## TlInNpCl6 (P42nm)
r²SCAN+rVV10 results
electron effective mass m*: 33.00 m_e

## CsSb4O6Cl (P6/mmm)
r²SCAN+rVV10 results
electron eff. mass (ab plane): 0.70 m_e
effective electron mass in the c direction: 2.8 m_e

## CsCr3V2Se8 (C2/m)
r2SCAN results
DOS effective mass md* of the conduction band: 1.5 m_e
CB effective density of states at 300 K: 4.4e+19 cm^-3
CB1–CB2 separation within the CBM spin channel: 0.04 eV
hole mass: 0.99 m_e
hole DOS effective mass: 1.7 m_e
effective valence band density of states (300 K): 5.4e+19 cm^-3

## Sc4MgZr (C2/m)
r2SCAN results
plasma energy: 1.71 eV
root-mean-square Fermi velocity: 1.64 ×10⁵ m/s
λ × ρ0: 29.7 ×10⁻¹⁶ Ω m²
minimum plasma energy ħω_p: 1.55 eV
largest principal plasma frequency: 1.90 eV
ρλ along the most favorable axis: 25.0 ×10⁻¹⁶ Ω m²

## Cs2NaPCl6 (Fm-3m)
r²SCAN+rVV10 results
nearest-neighbour bond length d(P–Cl): 2.42 Å
nearest-neighbour bond length d(Na–Cl): 2.73 Å
nearest-neighbour bond length d(Cs–Cl): 3.65 Å

## Fr2AgCmCl6 (Fm-3m)
r²SCAN+rVV10 results
magnetic moment per Cm site: 6.65 Bohr magnetons

## Pt5CuSi (P4/mmm)
r2SCAN results
reflectivity (450 nm): 57 %
reflectivity (550 nm): 63 %
reflectivity (633 nm): 65 %
reflectivity (650 nm): 65 %

## CrCo2Zn2 (I4/mmm)
r2SCAN results
L* (CIELAB colour): 80
CIELAB a*: 1
colour coordinate b*: -2
CIELAB chroma C*: 3

## V5O12 (P21/c)
r²SCAN+U results
electron effective mass m*: 4.50 m_e

## PbSnWO6 (P-31c)
r2SCAN results
nearest-neighbour bond length d(W–O): 1.93 Å
nearest-neighbour bond length d(Sn–O): 2.06 Å
nearest-neighbour bond length d(Pb–O): 2.57 Å

## C17H15FO3S (P-1)
r²SCAN+rVV10 results
nearest-neighbour bond length d(C–H): 1.08 Å
nearest-neighbour bond length d(C–F): 1.34 Å
nearest-neighbour bond length d(C–O): 1.36 Å
nearest-neighbour spacing d(C–C): 1.37 Å
nearest-neighbour bond length d(O–S): 1.44 Å

## half-Heusler MgPdSb (F-43m)
r2SCAN results
mean net atomic charge of Mg from Bader analysis: 1.61 e
mean net atomic charge of Pd from Bader analysis: -1.26 e
mean net atomic charge of Sb from Bader analysis: -0.35 e

## CuPdO2 (Pmna)
r²SCAN+U results
highest spin moment in any atom-centred sphere: 0.64 Bohr magnetons
energy of the lowest competing magnetic order relative to the lowest altermagnetic order: -5.4 meV per magnetic atom

## C10H8Br2N2Zn (C2/c)
r²SCAN+rVV10 results
electron effective mass m*: 16.00 m_e

## alpha-Zr(HPO4)2·H2O
HSE06 results
calculated lowest direct bandgap: 6.90 eV
calculated SOC-corrected band gap: 6.83 eV

## ScHfMo4 (F-43m)
r2SCAN results
g(EF): 0.72 per eV per atom